21R-SiC in R3m, #160 / vdW-DF3-opt2 / theoretical smallest direct gap 2.960 eV; vs experiment: SiC (3C, F-43m): smallest direct gap = 6.0 eV (298 K)
Bi2O2S in Pnnm, #58, +0.5% biaxial strain in the (100) plane / HSE / theoretical smallest direct gap 2.107 eV
Ba3As2O8 in R-3m, #166, on the lattice of Ba3Nb2O8 / r²SCAN / theoretical smallest direct gap 4.831 eV
Pb6Mg2TeSSe6 in I4mm, #107, on the lattice of Pb6Cd2TeSSe6 / HSE / theoretical smallest direct gap 0.660 eV